{"formula": "RhPt8Al2", "sg": "C2/m", "xc": "r2SCAN", "mean Bader charge (Rh) [e]": 0.23, "mean Bader charge (Pt) [e]": -0.59, "mean Bader charge (Al) [e]": 2.25}
{"formula": "Pb2MgO5", "sg": "Cmcm", "xc": "r2SCAN", "mean Bader charge (Pb) [e]": 2.14, "mean Bader charge (Mg) [e]": 1.77, "mean Bader charge (O) [e]": -1.21}
{"formula": "LiNO2·H2O", "sg": "P21/c", "xc": "r²SCAN+rVV10", "mean Bader charge (Li) [e]": 0.91, "mean Bader charge (N) [e]": 0.48, "mean Bader charge (H) [e]": 0.63, "mean Bader charge (O) [e]": -0.88}
{"formula": "Na2Ga2GeSe6", "sg": "Fdd2", "xc": "r²SCAN+rVV10", "mean Bader charge (Na) [e]": 0.86, "mean Bader charge (Ga) [e]": 1.08, "mean Bader charge (Ge) [e]": 1.07, "mean Bader charge (Se) [e]": -0.83}